First-principles data

Calculations on a complex of a substitutional S impurity at the O site and a substitutional Li impurity at the Ga site in β-Ga2O3 (space group C2/m, #12) (most stable configuration of each charge state) with DD-r2SCAN (remark: not checked against measurements) yield a P_min (q = -2, EF at VBM), lowest principal value of the elastic dipole tensor Pij (P > 0 for expansion) of 10.1 eV, an intermediate principal value of the elastic dipole tensor (positive = expansive) for charge state -2, Fermi level at the VBM of 14.2 eV and a largest principal value of the elastic dipole tensor in charge state -2 with the Fermi level at the VBM (positive for lattice expansion) of 16.4 eV.

With r2SCAN, we obtain for a complex of a substitutional vanadium impurity at the Si site and a substitutional As impurity at the Si site in 4H-SiC (most stable configuration of each charge state) (remark: not checked against measurements) a minimum principal component of the elastic dipole tensor for q = 0 (positive = expansive) of 8.9 eV, a P2 (q = 0), elastic dipole tensor eigenvalue with P1 ≤ P2 ≤ P3 (positive for expansion) of 12.3 eV and a P1 in the 0 charge state (elastic dipole principal values ordered P1 ≥ P2 ≥ P3, positive for dilatation of the crystal) of 12.5 eV.

With DD-r2SCAN, we obtain for a complex of interstitial H and a substitutional Hf impurity at the Si site in alpha-quartz SiO2 (most stable configuration of each charge state) (remark: not checked against measurements) a P_min (q = -1, EF at VBM), lowest principal value of the elastic dipole tensor Pij (P > 0 for expansion) of 2.9 eV, an intermediate principal value of the elastic dipole tensor (positive = expansive) for charge state -1, Fermi level at the VBM of 7.8 eV and a largest principal value of the elastic dipole tensor in charge state -1 with the Fermi level at the VBM (positive for lattice expansion) of 10.5 eV.

With HSE06, we obtain for a complex of a substitutional Be impurity at the Ga site and a substitutional B impurity at the Ga site in hexagonal GaN (most stable configuration of each charge state) (remark: the pair may not be bound; not checked against measurements) a P_min (q = -1, EF at VBM), lowest principal value of the elastic dipole tensor Pij (P > 0 for expansion) of -26.9 eV, an intermediate principal value of the elastic dipole tensor (positive = expansive) for charge state -1, Fermi level at the VBM of -25.8 eV and a largest principal value of the elastic dipole tensor in charge state -1 with the Fermi level at the VBM (positive for lattice expansion) of -22.0 eV.

Calculations on a complex of a substitutional N impurity at the O site and a substitutional Hf impurity at the Y site in cubic Y2O3 (most stable configuration of each charge state) with HSE06 (remark: the supercell may bias an open shell's anisotropy; not checked against measurements) yield a P_min (q = +1, EF at VBM), lowest principal value of the elastic dipole tensor Pij (P > 0 for expansion) of -7.1 eV, an intermediate principal value of the elastic dipole tensor (positive = expansive) for charge state +1, Fermi level at the VBM of -3.8 eV and a largest principal value of the elastic dipole tensor in charge state +1 with the Fermi level at the VBM (positive for lattice expansion) of -2.9 eV.

With DD-r2SCAN, we obtain for a complex of interstitial H and Mg at a substitutional site in cubic diamond (C) (most stable configuration of each charge state) (remark: the spin is unsure) a P_min (q = +1, EF at VBM), lowest principal value of the elastic dipole tensor Pij (P > 0 for expansion) of 32.7 eV, an intermediate principal value of the elastic dipole tensor (positive = expansive) for charge state +1, Fermi level at the VBM of 41.1 eV and a largest principal value of the elastic dipole tensor in charge state +1 with the Fermi level at the VBM (positive for lattice expansion) of 41.1 eV.

With DD-r2SCAN, we obtain for a fluorine divacancy in fluorite CaF2 (most stable configuration of each charge state) (remark: the supercell may bias an open shell's anisotropy; not checked against measurements) a P_min (q = +1, EF at VBM), lowest principal value of the elastic dipole tensor Pij (P > 0 for expansion) of 1.0 eV, an intermediate principal value of the elastic dipole tensor (positive = expansive) for charge state +1, Fermi level at the VBM of 1.0 eV and a largest principal value of the elastic dipole tensor in charge state +1 with the Fermi level at the VBM (positive for lattice expansion) of 1.6 eV.

Calculations on a complex of a substitutional Na impurity at the Mg site and a substitutional B impurity at the Mg site in cubic MgO (space group Fm-3m, #225) (most stable configuration of each charge state) with HSE06 (remark: the supercell may bias an open shell's anisotropy; not checked against measurements) yield a P_min (q = +1, EF at VBM), lowest principal value of the elastic dipole tensor Pij (P > 0 for expansion) of 5.3 eV, an intermediate principal value of the elastic dipole tensor (positive = expansive) for charge state +1, Fermi level at the VBM of 9.9 eV and a largest principal value of the elastic dipole tensor in charge state +1 with the Fermi level at the VBM (positive for lattice expansion) of 13.0 eV.